r2SCAN+D3(BJ) predicts that monoclinic C₂P₂O₆S₂ (space group No. 15) (at 6 GPa) has a hole effective mass (harmonic mean over directions) of 0.944 mₑ.

HSE06+D3 predicts that orthorhombic S (space group No. 63) (at 4.5 GPa) (remark: doubtful) has a hole effective mass (harmonic mean over directions) of 0.445 mₑ.

rev-vdW-DF2 gives orthorhombic BaP₂O₄H₄ (space group No. 68) (+0.5% [001] uniaxial strain) a hole effective mass (harmonic mean over directions) of 1.502 mₑ, a strain energy of 0.010 meV/atom and a tension-positive uniaxial stress of 0.223 GPa.

HSE06+D3(BJ) predicts that monoclinic C₄H₈N₁₂Se₆ (space group No. 14) (remark: doubtful: the gap is so narrow that the bands may be inverted) has a hole effective mass (harmonic mean over directions) of 0.832 mₑ.

PBEsol predicts that tetragonal AlAgGeS₄ (space group No. 82) (+1% [001] uniaxial strain) has a hole effective mass (harmonic mean over directions) of 1.262 mₑ, a median energy of optical excitations of 5.476 eV, a strain energy of 0.172 meV/atom and a tension-positive uniaxial stress of 0.258 GPa.

optB86b-vdW predicts that triclinic C₂H₆N₁₀O₂ (space group No. 2) ((001) plane strained biaxially by +2%) (remark: doubtful) has a hole effective mass (harmonic mean over directions) of 5.077 mₑ.

PBEsol gives hexagonal rubidium yttrium thallium selenide (RbY₂TlSe₄) (space group No. 187) ((11-20) plane strained biaxially by -1%) a hole effective mass (harmonic mean over directions) of 0.573 mₑ, a strain energy of 1.512 meV/atom and an average in-plane normal stress (+ tensile, − compressive) of -0.815 GPa.

r2SCAN+rVV10 gives rhombohedral manganese lead oxide (MnPb₃O₈) (space group No. 166) (remark: doubtful) a hole effective mass (harmonic mean over directions) of 1.206 mₑ.

TASK gives cubic magnesium carbide (Mg₂C) (space group No. 225) a hole effective mass (harmonic mean over directions) of 0.695 mₑ.

HSE06 predicts that rhombohedral YMg₂SbO₆ (space group No. 146) (under +2.4% shear between [0001] and [1-100]) (remark: doubtful) has a hole effective mass (harmonic mean over directions) of 3.347 mₑ.

mTASK gives cubic NaSrHgBi intermetallic (space group No. 216) ((001) plane strained biaxially by -3%) a hole effective mass (harmonic mean over directions) of 0.235 mₑ.

r2SCAN gives hexagonal SiO₂ (space group No. 182) (-3% [1-100] uniaxial strain) (remark: doubtful: the cell's symmetry or starting geometry may have kept it from a lower structure) a hole effective mass (harmonic mean over directions) of 1.701 mₑ and a strain energy of 3.693 meV/atom.

PBEsol gives monoclinic calcium scandium oxide (Ca₂Sc₂O₅) (space group No. 12) (remark: doubtful) a hole effective mass (harmonic mean over directions) of 1.398 mₑ.

r2SCAN predicts that WGeO4 (space group Pnna) (+2% biaxial strain in the (001) plane) has a hole effective mass (harmonic mean over directions) of 2.461 mₑ, a strain energy of 5.663 meV/atom and an average in-plane normal stress (+ tensile, − compressive) of 3.660 GPa.

mBJ predicts that Ba2InGaO5 (space group Cm) has a hole effective mass (harmonic mean over directions) of 3.829 mₑ.

r2SCAN gives Sc3InN4 (space group C2/c) (+1.5% biaxial strain in the (001) plane) a hole effective mass (harmonic mean over directions) of 0.551 mₑ, a strain energy of 7.199 meV/atom and an average in-plane normal stress (+ tensile, − compressive) of 6.707 GPa.

LDA gives Pb5S4Se (space group I4/m) (remark: doubtful: the gap is so narrow that the bands may be inverted) a hole effective mass (harmonic mean over directions) of 0.095 mₑ.

TASK predicts that As2SeOBr2 (space group Pm) has a hole effective mass (harmonic mean over directions) of 1.092 mₑ.

r2SCAN gives tetragonal potassium magnesium fluoride (K₃Mg₂F₇) (space group No. 139) a hole effective mass (harmonic mean over directions) of 3.522 mₑ.

r2SCAN+rVV10 gives monoclinic PbIn₂Cl₂Br₂ (space group No. 12) ((001) plane strained biaxially by -1.2%) a hole effective mass (harmonic mean over directions) of 0.651 mₑ, a strain energy of 0.132 meV/atom and an average in-plane normal stress (+ tensile, − compressive) of -0.077 GPa.

r2SCAN gives tetragonal lanthanum tantalum oxide (LaTaO₄) (space group No. 115) a hole effective mass (harmonic mean over directions) of 6.765 mₑ.

PBEsol predicts that monoclinic cadmium manganese selenide (CdMnSe₂) (space group No. 8) (remark: doubtful) has a hole effective mass (harmonic mean over directions) of 0.403 mₑ.

r2SCAN gives orthorhombic Al₂In₃P₂As₃ (space group No. 44) a hole effective mass (harmonic mean over directions) of 0.205 mₑ.

r2SCAN+D3(BJ) predicts that triclinic C₁₈H₁₂F₄ (space group No. 2) (+1% [010] uniaxial strain) (remark: doubtful) has a hole effective mass (harmonic mean over directions) of 0.596 mₑ.

r2SCAN gives argyrodite Li₆PO₅Cl (remark: doubtful) a hole effective mass (harmonic mean over directions) of 3.382 mₑ.

GLLB-SC predicts that trigonal Cd₄Mg₄S₇Se (space group No. 156) has a hole effective mass (harmonic mean over directions) of 0.716 mₑ.

r2SCAN+rVV10 gives rhombohedral SnSi₅C₆ (space group No. 146) (ε = -3% along [0001], all other strain components zero) a hole effective mass (harmonic mean over directions) of 0.709 mₑ.

r2SCAN+D3(BJ) predicts that monoclinic C₂Br₆Se (space group No. 11) (at 3 GPa) has a hole effective mass (harmonic mean over directions) of 0.620 mₑ.

LDA gives Mg2GeO4 (space group Fd-3m) a hole effective mass (harmonic mean over directions) of 0.903 mₑ.

EV93 predicts that monoclinic SnCs₂BrCl₃I₂ (space group No. 8) (remark: doubtful) has a hole effective mass (harmonic mean over directions) of 1.286 mₑ.

r2SCAN predicts that rhombohedral Sn₃Ge₂SiN₈ (space group No. 160) (+1% [1-100] uniaxial strain) has a hole effective mass (harmonic mean over directions) of 0.663 mₑ, a strain energy of 1.213 meV/atom and a tension-positive uniaxial stress of 3.728 GPa.

HSE06 predicts that tetragonal P₃Cl₁₄Br (space group No. 87) (ε = -3% along [110], all other strain components zero) (remark: doubtful) has a hole effective mass (harmonic mean over directions) of 5.143 mₑ.